Calculated properties

Q: What does r²SCAN shifted to the HSE06 gap give for RaBF$_4$Cl [Pmn2$_1$]?
A: The onset of direct absorption at 1 per μm is 7.19 eV, the calculated onset above band gap is 0.14 eV, the onset of direct absorption at 10 per μm is 8.46 eV, the direct absorption at 589 nm is 0.00 per μm and the efficiency of an ideal solar cell 0.5 μm thick by direct absorption is 0.0 %.

Q: What does r²SCAN+rVV10 give for InMnBa$_2$Te$_5$ [Cmc2$_1$]?
A: The calculated band gap with spin-orbit coupling is 0.00 eV.

Task: estimate the DFT-r2SCAN result for Ga$_3$Ag$_2$Y$_3$ [Cmcm].
Answer: resistivity times mean free path along worst axis 42.4 ×10⁻¹⁶ Ω m²

Task: estimate the r²SCAN+rVV10 shifted to the HSE06 gap result for rock salt strontium telluride [Fm-3m].
Answer: refractive index at long wavelengths 2.32, electronic permittivity 5.38, refractive index at 589 nm 2.48, onset of direct absorption at 1 per μm 3.26 eV, calculated onset above band gap 0.82 eV and onset of direct absorption at 10 per μm 3.37 eV
In the lab, it shows a refractive index of 2.41 (at 589 nm).

Q: What does r²SCAN+rVV10 shifted to the HSE06 gap give for C$_{12}$H$_{20}$Cl$_2$CuN$_4$O$_{12}$ [P-1]?
A: The onset of direct absorption at 1 per μm is 4.59 eV, the calculated onset above band gap is 0.99 eV, the onset of direct absorption at 10 per μm is 5.19 eV, the direct absorption at 589 nm is 0.00 per μm and the efficiency of an ideal solar cell 0.5 μm thick by direct absorption is 0.0 %.

Task: estimate the DFT-r2SCAN result for RhTeS [P21/c].
Answer: quadrupole coupling size (S) 9.11 MHz and highest NQR line (S) 4.77 MHz

Task: estimate the DFT-r2SCAN result for Mg4Pd2PtAg [R-3m].
Answer: states at Fermi level with spin-orbit coupling 0.32 per eV per atom

Task: estimate the DFT-HSE06 result for Bi$_2$TlMg$_2$Rb [P4mm].
Answer: calculated least direct gap 1.15 eV and calculated band gap with spin-orbit coupling 0.00 eV